First-principles data

| Formula | Symmetry | System | Theory | Remark | Result |
|---|---|---|---|---|---|
| uncovered (111) face of rhodium | - | O atom (bonded to Mo) of intact adsorbed MoOCl4, areal coverage of 1.01 per square nanometer | r2SCAN ΔSCF on r2SCAN+rVV10 geometries | its lab check passed, but had no case like this; at best metastable, as a reacted form is lower; a charge-transfer final state, so the main line may lie higher | core-level O 1s binding energy (from the Fermi level, calibrated to one measured line) 529.99 eV |
| COOH adsorbed on Ru(0001) with an Cl precoverage of 5.9 nm⁻² | - | simulation cell of 1.02 nm² in the surface plane | rev-vdW-DF2 | this method missed its lab check on clean surfaces | formation energy (against H2O(g), CH4(g) and H2(g)) 1.32 eV; change in adsorption energy from the clean surface (positive if weaker) 0.30 eV |
| SiH2I adsorbed on Si-terminated CoSi2(111) precovered with 2.7 Me-amd per nm² | - | 1.49 nm² cell, Me-amd: N,N'-dimethylacetamidinate | RPBE//rev-vdW-DF2 | the same calculation in rev-vdW-DF2 missed its lab check on clean surfaces; an adsorbed state may be short-lived; the layer has a lower arrangement that the search missed; the clean surface's cell may differ in width | change in adsorption energy from the clean surface (positive if weaker) 0.39 eV |
| a-In-Zn-O (cation ratio In:Zn = 1:2) | - | O atom (of a hydroxyl; neighbours Zn at 1.97 Å (which has 4 O), Zn at 2.02 Å (4 O), Zn at 2.14 Å (4 O); H at 0.969 Å; 0.97 Å from the defect) at interstitial H (charge -1; as a hydroxyl; nearest metals Zn at 2.5 Å, Zn at 2.6 Å, Zn at 2.7 Å, Zn at 2.8 Å and Zn at 2.9 Å) | HSE06 on r2SCAN geometries | such values missed their lab check; a learned potential made the glass; it may ionize in a larger cell; metals trap two of the electrons, and in HSE06 such forms are almost never as stable as charge +1; includes a lasting rearrangement of the glass | quadrupole coupling C_Q of ¹⁷O -6.83 MHz; field-gradient asymmetry η 0.13 |
| bare Cu(110) | - | ordered monolayer of the carboxylic acid C11H5F17O2 (R-COOH → RCOO* + ½ H2, R = 1H,1H,2H,2H-perfluorodecyl) | rev-vdW-DF2 | not checked against measurements; a thicker slab binds a little more weakly; a small difference, which magnifies errors | reaction energy per added molecule (on going from 2.79 to 3.19 per nm², negative if favourable) -1.4 eV; reaction energy per added molecule (on going from 3.19 to 3.72 per nm², negative if favourable) -1.7 eV |
| Ti5Si3 | P63/mcm | Rh migration by the interstitial mechanism | r2SCAN | not checked against measurements; a structure wasn't relaxed in its final electronic state | migration barrier (along [001]) 0.64 eV; migration barrier (in all three dimensions) 2.63 eV; solution energy at the highest saddle (against bulk Rh) 0.90 eV |
| Mo(110) at a terrace loading of 8.0 F/nm² | - | etch step *MoF5 + *F → MoF6(g) (the Mo is an adatom, and takes F from the terrace), lateral cell area of 1.12 nm² | transition-state theory on r2SCAN+rVV10 | not checked against measurements; a higher saddle may lie on the way; a lower path may exist; the products lie above the transition state; the saddle may be that of another motion | log10 of the rate constant of crossing the barrier in s⁻¹ (25 °C) -8.6; log10 of the rate constant of crossing the barrier in s⁻¹ (250 °C) 0.2; log10 of the rate constant of crossing the barrier in s⁻¹ (600 °C) 4.9 |
| monoclinic ZrO2 | P21/c | La-on-Zr substitution next to a Ge-on-Zr substitution, charge 0, spin 1/2, about C1 symmetry, nucleus: O with 3 Zr at 2.13 to 2.18 Å and 1 O at 2.15 Å, with the most spin | HSE06 | a lower, rearranged state exists | net p spin on the atom (in its PAW sphere) 0.476 electrons |